Simulation summary

r2SCAN+rVV10 gives C10H10Br4MnN2 (space group C2/c) a mean atoms-in-molecules (AIM) basin volume for N of 12.6 Å3, a mean atoms-in-molecules (AIM) basin volume for H of 4.7 Å3, a mean atoms-in-molecules (AIM) basin volume for Mn of 12.3 Å3, a mean atoms-in-molecules (AIM) basin volume for C of 10.1 Å3 and a mean atoms-in-molecules (AIM) basin volume for Br of 36.4 Å3.
r2SCAN+rVV10 gives La6GeAs3S2 (space group C2/m) a mean atoms-in-molecules (AIM) basin volume for La of 23.1 Å3, a mean atoms-in-molecules (AIM) basin volume for Ge of 35.6 Å3, a mean atoms-in-molecules (AIM) basin volume for As of 34.8 Å3 and a mean atoms-in-molecules (AIM) basin volume for S of 30.6 Å3.
r2SCAN+rVV10 predicts that FrYSe2 (space group R-3m) has a mean atoms-in-molecules (AIM) basin volume for Fr of 40.0 Å3, a mean atoms-in-molecules (AIM) basin volume for Y of 15.5 Å3 and a mean atoms-in-molecules (AIM) basin volume for Se of 37.8 Å3.
DFT (r2SCAN) gives Ir4Mg7La3 (space group C2/m) a mean atoms-in-molecules (AIM) basin volume for La of 23.2 Å3, a mean atoms-in-molecules (AIM) basin volume for Mg of 8.2 Å3 and a mean atoms-in-molecules (AIM) basin volume for Ir of 43.7 Å3.
DFT (r2SCAN) predicts that beta-V2Mg2O7 has a mean atoms-in-molecules (AIM) basin volume for Mg of 4.8 Å3, a mean atoms-in-molecules (AIM) basin volume for V of 7.1 Å3 and a mean atoms-in-molecules (AIM) basin volume for O of 15.5 Å3.
DFT (r2SCAN) predicts that Pt4PdY2Si3 (space group P-4m2) has a mean atoms-in-molecules (AIM) basin volume for Y of 14.8 Å3, a mean atoms-in-molecules (AIM) basin volume for Pd of 17.3 Å3, a mean atoms-in-molecules (AIM) basin volume for Pt of 23.3 Å3 and a mean atoms-in-molecules (AIM) basin volume for Si of 12.0 Å3.
DFT (r2SCAN) predicts that Zn2Hf (space group P-62m) has a mean atoms-in-molecules (AIM) basin volume for Hf of 15.6 Å3 and a mean atoms-in-molecules (AIM) basin volume for Zn of 16.7 Å3.
r2SCAN+rVV10 gives C15H10Cl3HgN3O (space group P-1) a mean atoms-in-molecules (AIM) basin volume for Hg of 23.8 Å3, a mean atoms-in-molecules (AIM) basin volume for C of 9.4 Å3, a mean atoms-in-molecules (AIM) basin volume for O of 16.7 Å3, a mean atoms-in-molecules (AIM) basin volume for N of 14.2 Å3, a mean atoms-in-molecules (AIM) basin volume for H of 5.8 Å3 and a mean atoms-in-molecules (AIM) basin volume for Cl of 31.1 Å3.